Computed values

* rhombohedral BaLaNO [R3m, rhombohedral], (11-20)-oriented surface, 5.7 Å film: r2SCAN+rVV10 E_vac − E_CBM 1.33 eV
* monoclinic BaMoO4 [P21/m, monoclinic], (001)-oriented surface, 14.9 Å film: GGA-PBEsol E_vac − E_CBM 1.70 eV
* monoclinic Ga6P5Sb [Cm, monoclinic], (010)-oriented surface, 17.6 Å film: GGA-PBEsol E_vac − E_CBM 4.42 eV
* ZrS2I2 [P-1], sheet, 1 layer: rVV10 E_vac − E_CBM 4.70 eV
* monoclinic Cs2TeO2F4 [C2/m, monoclinic], (010)-oriented surface, 6.3 Å film: r2SCAN+D4 E_vac − E_CBM 1.70 eV
* YCuSTe [P21/c], (010) surface, 11.0 Å film: GGA-PBEsol E_vac − E_CBM 4.78 eV
* monoclinic Mg2V3O8 [C2/m, monoclinic], (100)-oriented surface, 4.9 Å film: r2SCAN meta-GGA E_vac − E_CBM 2.55 eV
* trigonal MgCdZnSe3 [P3m1, trigonal], (11-20)-oriented surface, 8.3 Å film: TASK E_vac − E_CBM 2.85 eV
* Ba2OHI, (100) film, about 12 Å thick (on the ordered crystal's own axes), with Sr for the outermost Ba: r2SCAN meta-GGA E_vac − E_CBM 1.35 eV
* CeO2, thin (111)-oriented layer, about 9 Å thick, with Se for the outermost O: HSE06 hybrid DFT E_vac − E_CBM 6.11 eV
* monoclinic SrFeO2Cl [C2/m, monoclinic], (110)-oriented surface, 10.8 Å film: GGA-PBEsol (remark: not the ground state) E_vac − E_CBM 3.90 eV
* monoclinic K2HOCl [P21/m, monoclinic], (100)-oriented surface, 12.1 Å film: TM (remark: doubtful: the run may have ended in a false, metastable or unconverged electronic or spin state) E_vac − E_CBM 1.88 eV
* C [Fd-3m], (111) surface, 4.1 Å film, hydrogen-capped: SCAN E_vac − E_CBM 0.69 eV
* monoclinic Hf4ZrS4Se6 [Cm, monoclinic], freestanding sheet, 1 layer: optB88-vdW E_vac − E_CBM 5.30 eV
* orthorhombic In2Ga3PAs4 [Imm2, orthorhombic], (100)-oriented surface, 8.2 Å film: r2SCAN meta-GGA E_vac − E_CBM 3.90 eV
* Pb2Sn2S3Te [P-1], (100) surface, 13.8 Å film: HSE06 hybrid DFT (remark: doubtful: the cells may differ in a second way, such as a distortion that only some of them made, so their differences needn't come from the stated change) E_vac − E_CBM 3.98 eV
* TiS3, Ti_S^{0} defect (4-fold site) in a sheet, 32-atom cell: HSE12s (remark: doubtful) E_vac − E_CBM 5.74 eV
* tetragonal PbSnSe2 [P4/nmm, tetragonal], (100)-oriented surface, 6.5 Å film: HISS E_vac − E_CBM 4.00 eV
* TiCl2, freestanding sheet: rMS-RPBEl E_vac − E_CBM 3.06 eV
* TiTe4 [P4/mcc], (110) surface, 9.1 Å film: HSE06 hybrid DFT E_vac − E_CBM 4.42 eV
* K2HOBr [P21/m], (010) surface, 4.2 Å film: DFT-LDA E_vac − E_CBM 1.92 eV
* monoclinic ScBr2I [C2/m, monoclinic], freestanding sheet, 1 layer: HSE06+D3 E_vac − E_CBM 3.63 eV
* rhombohedral CsAcS2 [R-3m, rhombohedral], (11-20)-oriented surface, 6.6 Å film: r2SCAN meta-GGA E_vac − E_CBM 1.68 eV
* monoclinic W2SeTe3 [P21/m, monoclinic], freestanding sheet, 2 layers: HSE12s E_vac − E_CBM 3.49 eV
* CoS2O6F2 [P-3], sheet, 1 layer: HSE06 hybrid DFT E_vac − E_CBM 3.28 eV
* OII-HfO2, (010)-oriented surface, 6.6 Å film: HSE06 hybrid DFT E_vac − E_CBM 2.41 eV [experiment: HfO2 (phase not stated): electron affinity 2.5 eV]
* ScCuSSe [C2/m], (001) surface, 11.7 Å film: HSE06 hybrid DFT E_vac − E_CBM 3.45 eV
* Cs3CoH6 [Fm-3m], (110) surface, 12.4 Å film: r2SCAN meta-GGA E_vac − E_CBM 0.97 eV
* CaCuAs [I41md], (110) surface, 7.2 Å film: DFT-LDA E_vac − E_CBM 3.89 eV
* BaSnS3 [Pnma], (001) surface, 7.3 Å film: r2SCAN+D3(BJ) E_vac − E_CBM 3.43 eV
* monoclinic Hg5S3Se2 [C2, monoclinic], (100)-oriented surface, 9.5 Å film: HSE06 hybrid DFT E_vac − E_CBM 4.42 eV
* PbCd3S4 [Cm], (010) surface, 8.4 Å film: GGA-PBEsol E_vac − E_CBM 3.74 eV